DFT results

Compound, Space group, Functional, Magnetic moment [μ_B/atom]
ThY2GeON4, No. 140, r2SCAN, 0.00
HgK2O2, No. 139, r²SCAN+D4, 0.00
Sc4Ti3O12, P-1, HSE06, 0.00
Hf2V3N5, C2/m, r2SCAN, 0.00
Au2Pt3Mg3B, No. 26, r2SCAN, 0.00
calcium difluoride, No. 136, r2SCAN, 0.00
WTaSi4, No. 181, r2SCAN, 0.00
Lu2Y2C3, I-4, r²SCAN+rVV10, 0.00